Simulation summary

formula & space group & system & functional & remark & result & experiment \\
\hline
MnWB$_4$ & P2$_1$/m, no. 11 & - & r²SCAN & - & average nearest-neighbor distance around Mn (CN = 10) 2.320 Å; average nearest-neighbor distance around W (CN = 10) 2.317 Å & - \\
Ag2HgSiS4 & I-42m & In substituting for Hg, 1 in 4 & r2SCAN+D3(BJ)-ATM & doubtful & computed largest gap near E$_F$ 0.373 eV & - \\
Y$_4$ScAu$_5$ & P4/mmm, no. 123 & (110) surface, 4.9 Å film & HISS & - & E$_{vac}$ − E$_F$ 3.52 eV & - \\
VPt$_6$Pd & P4/mmm, no. 123 & Vac$_\text{V}^{×}$ center, 32-atom cell, from the pure elements & r²SCAN & doubtful: it includes the strain energy of another functional's geometry & E$_f$ 2.57 eV & - \\
PtPd$_8$Zn$_2$ & C2/m, no. 12 & (100) surface, 20.1 Å film & PBEsol & - & E$_{vac}$ − E$_F$ 4.76 eV & - \\
LiScTl$_2$F$_6$ & Fm$\bar{3}$m, no. 225 & V$_\text{Tl}^{×}$ center, 40-atom cell & HSE06 & - & computed largest gap near E$_F$ 5.473 eV; computed highest occupied to lowest unoccupied eigenvalue gap 0.000 eV; largest local magnetic moment (spin contribution) 0.114 μB & - \\
tetragonal zinc orthotitanate & - & boron replacing zinc (4-fold site), 1 out of 8 & LDA & - & computed largest gap near E$_F$ 2.044 eV; computed highest occupied to lowest unoccupied eigenvalue gap 0.000 eV & undoped Zn2TiO4 (cubic inverse spinel, Fd-3m): optical gap 3.44 eV (direct Tauc plot, phase assigned within multiphase powder, diffuse reflectance Tauc plot) \\
MnFe$_3$Ni & I4mm, no. 107 & - & WC & - & N(E) within ~0.2 eV of E$_F$ 1.518 states/eV per atom; near-E$_F$ spin polarization -27.41 %; largest local magnetic moment (spin contribution) 2.575 μB & - \\
LaInO$_3$ & P2$_1$/m, no. 11 & (010) surface, 4.1 Å film & HSE06 & - & VBM depth below vacuum 6.27 eV & - \\
Ti4CuBi2 & I4/mcm & (101) surface, 10.9 Å film & r²SCAN & - & N(E) within ~0.2 eV of E$_F$ 1.195 states/eV per atom & - \\
BaSr$_5$N$_3$H$_3$ & P31m, no. 157 & - & PBEsol & - & enthalpy of formation -0.66 eV per atom & - \\
Sc$_5$SiSe$_4$ & - & (100) film, about 9 Å thick ({310} on the underlying cubic axes), with Te for the outermost Se & LDA & - & E$_{vac}$ − E$_F$ 3.74 eV & - \\
La$_2$NiAl$_4$Ge$_2$ & I4/mmm, no. 139 & - & r²SCAN & - & N(E) within ~0.2 eV of E$_F$ 0.506 states/eV per atom & - \\
Pb$_3$Se$_2$Te & P$\bar{3}$m1, no. 164 & - & r2SCAN+rVV10 & - & volume 30.6 Å^3/atom & - \\
Ti$_4$Mo$_3$ & R$\bar{3}$m, no. 166 & (0001) surface, 12.8 Å film & r²SCAN & - & N(E) within ~0.2 eV of E$_F$ 1.411 states/eV per atom & - \\
GdLuTi$_4$Ir$_4$ & Cmmm, no. 65 & - & SevenNet-0 (machine-learned potential) & doubtful: it relaxed to a cell whose proportions differ from the given one's by over 8% & transverse acoustic velocity v$_T$ in polycrystalline form 1.698 km/s; Debye temperature from elastic wave velocities 214.4 K & - \\
HfZrIr4 & F-43m & - & r2SCAN+D3(BJ) & - & N(E) within ~0.4 eV of E$_F$ 0.898 states/eV per atom & - \\
Ca$_3$CoMnO$_6$ & R$\bar{3}$c, no. 167 & V$_\text{Co}^{×}$ center, 44-atom cell & HSE06 & - & computed highest occupied to lowest unoccupied eigenvalue gap 1.077 eV; M$_{tot}$ per cell 23 μB; largest local magnetic moment (spin contribution) 3.021 μB & - \\
Rb$_2$SrSn$_2$Se$_4$ & C2/m, no. 12 & (010) surface, 8.4 Å film & r²SCAN & - & computed lowest direct bandgap 1.579 eV & - \\
Nb$_4$AlB & P4/mcc, no. 124 & (101) surface, 3.9 Å film & HSE12 & doubtful: it includes the strain energy of another functional's geometry & surface energy γ 2.64 J m⁻² & - \\
MgPbSnSe$_3$ & P3m1, no. 156 & Pb$_\text{Se}^{×}$ center (next to 3 Mg and 3 Sn), 54-atom cell & PBEsol & doubtful: the moment doesn't fit the electron count, so bands are partly filled on this k-mesh & M$_{tot}$ per cell 0.994 μB; largest local magnetic moment (spin contribution) 0.165 μB & - \\
InAlBP$_3$ & P3m1, no. 156 & (11$\bar{2}$0) surface, 3.7 Å film & HSE06 & - & computed band-gap energy 2.23 eV & - \\
Cu$_3$Al$_2$ & R$\bar{3}$m, no. 166 & (10$\bar{1}$1) surface, 7.0 Å film & PBEsol & - & computed band-gap energy 0.00 eV & bulk Cu3Al2 (δ): band gap 0 eV (metallic, no gap) \\
Pd2AuAl & P4/mmm & Li substituting for Pd, 1 in 16 & HSE06 & doubtful: it includes the strain energy of another functional's geometry & substitution energy 0.51 eV & - \\